Calculations on a freestanding sheet of ordered InSe0.75S0.25 (+2% biaxial strain in its plane) with PBE (remark: doubtful) yield an ionization energy of 5.88 eV.
Calculations on a freestanding sheet of Tl2O (-1.5% biaxial strain in its plane) with PBEsol yield an ionization energy of 4.87 eV.
With PBE, we obtain for a freestanding sheet of AgBiCl4 (+4% uniaxial strain along a shortest lattice vector) an ionization energy of 6.64 eV.
With LDA, we obtain for a sheet of SnS an ionization energy of 4.60 eV.
With LDA, we obtain for a sheet of MoSeTe (+1.2% biaxial strain in its plane) (remark: doubtful) an ionization energy of 5.82 eV.
With HSE06, we obtain for a sheet of AgBr (on the lattice of AgI) an ionization energy of 7.16 eV.
With LDA, we obtain for a sheet of Ge2NCl (+1% biaxial strain in its plane) an ionization energy of 4.97 eV.
Calculations on a freestanding sheet of ordered W0.5Mo0.5O3 (+2% biaxial strain in its plane) with PBEsol (remark: doubtful) yield an ionization energy of 8.92 eV.
With PBEsol, we obtain for a sheet of MoW2Te6 an ionization energy of 4.81 eV.
With PBE0@PBE, we obtain for a freestanding sheet of Bi2Te2S (+4% biaxial strain in its plane) an ionization energy of 6.39 eV.
With PBEsol, we obtain for a freestanding sheet of MoSSe (remark: doubtful) an ionization energy of 5.31 eV.
Calculations on a freestanding sheet of ordered Sn0.5Ge0.5Sb2Te4 (+1% uniaxial strain along a shortest lattice vector) with PBE yield an ionization energy of 4.80 eV.
Calculations on a freestanding sheet of InSe with PBE+D2 yield an ionization energy of 6.14 eV.
With PBEsol, we obtain for a freestanding sheet of SnO an ionization energy of 5.51 eV.
Calculations on a sheet of Hf3S4Se2 (-0.5% uniaxial strain in its plane, at right angles to a shortest lattice vector) with PBE yield an ionization energy of 5.95 eV.
With HSE06@PBE, we obtain for a freestanding sheet of BiSb3S6 an ionization energy of 6.16 eV.
With LDA, we obtain for a freestanding sheet of Tl4O3 an ionization energy of 4.84 eV.
With HSEsol, we obtain for a freestanding sheet of ordered GeS1.5Se0.5 (remark: doubtful: the step to a band edge, which was taken from another method's bands, may not hold here) an ionization energy of 6.32 eV.
With vdW-DF-cx, we obtain for a freestanding sheet of ordered PbS0.5Se0.5 (+2% biaxial strain in its plane) (remark: doubtful) an ionization energy of 4.60 eV.
With r2SCAN, we obtain for a freestanding sheet of SnHgSe2 (remark: doubtful) an ionization energy of 5.85 eV.
Calculations on a freestanding sheet of ZnGa2S4 with PBE+D3 yield an ionization energy of 5.14 eV.
Calculations on a sheet of Al4TeSe2S with PBEsol (remark: doubtful) yield an ionization energy of 5.32 eV.
Calculations on a sheet of MoWS4 with LAK yield an ionization energy of 6.06 eV.
With PBE, we obtain for a sheet of GeSb2Se2Te2 (remark: doubtful) an ionization energy of 5.17 eV.
With PBE, we obtain for a freestanding sheet of CrSiTe3 (+1% biaxial strain in its plane) an ionization energy of 5.11 eV.
Calculations on a freestanding sheet of ZrPtS2Se2 (+4.5% uniaxial strain along a shortest lattice vector) with MS2 (remark: doubtful) yield an ionization energy of 6.08 eV.
Calculations on a freestanding sheet of SbCl3 with PBE yield an ionization energy of 7.27 eV.
Calculations on a freestanding sheet of PTeAsSe2 (+6% uniaxial strain in its plane, at right angles to a shortest lattice vector) with LAK (remark: doubtful: the k-points may have missed a band edge, or a crossing of bands) yield an ionization energy of 4.62 eV.
With PBE, we obtain for a sheet of Al2NCl (+0.75% biaxial strain in its plane) an ionization energy of 5.38 eV.
Calculations on a freestanding sheet of Sb3GaSe4Te2 (+1% biaxial strain in its plane) with PBEsol (remark: doubtful) yield an ionization energy of 5.08 eV.
Calculations on a freestanding sheet of GaSe with PBEsol yield an ionization energy of 5.85 eV.
Calculations on a freestanding sheet of CoBr2 (+1.6% uniaxial strain along a shortest lattice vector) with revPBE yield an ionization energy of 5.71 eV.